Computed values

- amorphous In-Ga-Zn oxide (In:Ga:Zn = 5:1:3), O atom (bonded to 3 In and 1 Zn; 2.94 Å from the defect) at an O vacancy holding one H (charge +1; as H on metal; the missing O was bonded to 2 In and 2 Zn; nearest metals Zn at 1.8 Å, In at 2.2 Å, In at 2.2 Å, Zn at 2.9 Å and Zn at 3.5 Å): DFT (r2SCAN) (remark: not checked against measurements; a learned potential made the glass; without the cell's charged background, about 0.2 eV higher per unit of positive charge; with the core hole its sign may differ) initial-state ΔBE(O 1s) vs. the O mean in the defect-free film 0.25 eV, initial-state O 1s core-level shift (CLS) from the same atom's binding energy in the pristine structure 0.10 eV
- bare NiSi(010), in the setting Pnma, whose b is the shortest axis, surface Ni atom (bonded to 5 Si, and to I of the adsorbate; 0.3 Å above the adsorbate-free surface's top heavy atom) beside intact adsorbed HI, coverage 0.89 per nm²: PBEsol ΔSCF on r²SCAN+rVV10 geometries (remark: its lab check passed, but had no case like this; the thin slab distorts; the surface is metastable, as it has a lower form; its calibration, in a metal, may not carry over; at best metastable, as a reacted form is lower) Ni 2p3/2 binding energy (referenced to the Fermi level, calibrated to one measured line) 852.74 eV
- the reaction Mo(cyclo[CCHCHCHCH])(Cp)* → Mo(Cp)* + cyclo[CCHCHCHCH]* on Mo(321): harmonic transition-state theory on rev-vdW-DF2 (remark: this method missed its lab check on barriers; an adsorbate's ring lies on the surface, and has nearly left its metal) base-10 logarithm of the forward reaction rate constant in s⁻¹ at 200 °C 8.9, base-10 logarithm of the forward reaction rate constant in s⁻¹ at 300 °C 9.6, base-10 logarithm of the forward reaction rate constant in s⁻¹ at 400 °C 10.1
- Cp-covered Al-terminated NiAl(100), in-plane cell area 1.49 nm²: RPBE//rev-vdW-DF2 (remark: not checked against measurements; a forced packing, past saturation) ΔE_f per adsorbate at 5.4 nm^-2 vs. CH4(g) and H2(g), mean 7.06 eV